Computed values

Task: estimate the PBEsol ΔSCF on r2SCAN+rVV10 geometries result for an F atom (bonded to Si of the surface; one of 2 alike) of reacted ClF3 (split into CH3Cl (with CH3 from the slab, with no bond to the surface), CH3F (with CH3 from the slab, with no bond to the surface) and 2 × F (on Si)) on α-cristobalite SiO2(101) with OSiMe3 and OH coverages of 2.4 and 2.4 nm⁻² (coverage 0.61 per nm²) (remark: its lab check passed, but had no case like this; one of several forms of this termination; other products may be lower).
Answer: core-level F 1s binding energy (from the vacuum level of the adsorbate-free surface, calibrated to one measured line) 690.90 eV

Q: What does r2SCAN+rVV10 with PBEsol's Born charges and ε∞ give for the perovskite polymorph of SrHfO3 ((001) film at 0% biaxial strain, space group Pnma, pseudocubic axes a ≤ b, single domain at 0 K and fixed strain) (remark: not checked against measurements)?
A: The lowest principal static permittivity is 25.3, the middle principal static permittivity is 28.6 and the highest principal static permittivity is 29.0.

Q: What does ωB97M-V//ωB97X-D3(BJ) give for the gas-phase ion-pair formation e⁻ + Mo(NtBu)Br → Mo(NtBu)⁺ + Br⁻ + e⁻ (remark: not checked against measurements)?
A: The thermochemical threshold energy at 0 K is 7.07 eV.

Task: estimate the r2SCAN-D4/SMD//B3LYP-D4 result for the aqueous cleavage of the Si-N bond of Si(OH)-NH at a corner of the cage Si4(NH)6, whose other corners bear H (a cluster model of silicon nitride) by HF2⁻ (3 further explicit waters, etchant at 1 mol/L, an alternative to the lowest path found, associative path) (remark: this method missed its lab check; ωB97M-V's Si-N barriers are far below those from measured etch rates).
Answer: Gibbs energy barrier at 25 °C (largest rise from the reactants or any minimum reached first) 33.4 kJ/mol

Q: What does transition-state theory on r2SCAN+rVV10 give for the reaction RuCp2 → C10H9Ru* + H* (by C-H scission; RuCp2 = bis(cyclopentadienyl)ruthenium) on Cu native-oxide surrogate, Cu2O(100) with 5.6 bridging OH per square nanometer (1.43 nm² cell, gas at 10 Pa) (remark: this method missed its lab check on sticking probabilities; a by-product's leaving isn't counted; a higher saddle may lie on the way; the product can fall back, so it assumes a further step that takes 1 s)?
A: The log10 of the net rate per site in s⁻¹, ignoring competing reactions (150 °C) is -7.7, the log10 of the net rate per site in s⁻¹, ignoring competing reactions (250 °C) is -6.1, the log10 of the net rate per site in s⁻¹, ignoring competing reactions (350 °C) is -5.3 and the log10 of the net rate per site in s⁻¹, ignoring competing reactions (450 °C) is -6.0.

Q: What does optB88-vdW//rev-vdW-DF2 give for the reaction CH3C(CH2)CH3* + O* → CH3C(CH2)CH2* + OH* on W(110) (remark: not checked against measurements)?
A: The reaction energy (each species adsorbed separately) is 0.51 eV.

Task: estimate the ωB97M-V//PBE0-D3(BJ) result for the gas-phase reaction GaBr3(OH2) → GaBr3 + H2O (remark: this method missed its lab check).
Answer: bond dissociation enthalpy at 298 K 72.0 kJ/mol, Gibbs energy of reaction at 298 K and 1 bar 35 kJ/mol, Gibbs energy of reaction at 500 K and 1 bar 9 kJ/mol and Gibbs energy of reaction at 700 K and 1 bar -16 kJ/mol

Task: estimate the r2SCAN+rVV10 result for wurtzite AlN co-doped with Zn (8.33% of cation sites) and Ti (8.33% of cation sites) ((0001) film at +2% biaxial strain, one quasi-random Al40Zn4Ti4N48 cell).
Answer: volume per cation site 21.79 Å³, c/a ratio 1.536, mean internal parameter u 0.3904 and mean in-plane stress (positive if tensile) 8.0 GPa

Q: What does r2SCAN-D4//ωB97X-D3(BJ) give for the gas-phase dissociative ionization e⁻ + AlCp → Al⁺ + Cp + 2 e⁻ (remark: not checked against measurements)?
A: The thermochemical threshold energy at 0 K is 10.06 eV.

Task: estimate the scalar-relativistic r2SCAN result for a single gas-phase pair of neutral Ca and Re atoms (lowest electronic state found, spin-unrestricted).
Answer: net number of unpaired spins (0.3 Å apart) 1, net number of unpaired spins (0.35 Å apart) 1, net number of unpaired spins (0.4 Å apart) 1, net number of unpaired spins (0.45 Å apart) 1, net number of unpaired spins (0.5 Å apart) 1 and net number of unpaired spins (0.6 Å apart) 1

Q: What does rev-vdW-DF2 give for the elementary step Al(Me-AMD)I* → Al(Me-AMD)* + I* over the Al–Co-terminated (110) surface of CoAl (Me-amd: N,N'-dimethylacetamidinate)?
A: The Al-I distance in the transition state (breaking bond) is 4.53 Å, the magnitude of the transition state's imaginary frequency (rigid slab) is 30 cm-1, the net Bader charge on the adsorbate in the transition state is 0.60 e and the zero-point correction to the forward barrier is 0.00 eV.

Q: What does PBEsol ΔSCF on r2SCAN+rVV10 geometries give for an S atom (in COS; bonded to C, and to Si of the surface) of reacted COS (inserted into a surface Si-Si bond) on H-terminated Si(100)-(2×1) (one H per dimer atom) (coverage 0.85 per nm²) (remark: its lab check passed, but had no case like this; other products may be lower)?
A: The core-level S 2p3/2 binding energy (from the vacuum level of the adsorbate-free surface, calibrated to one measured line) is 166.81 eV.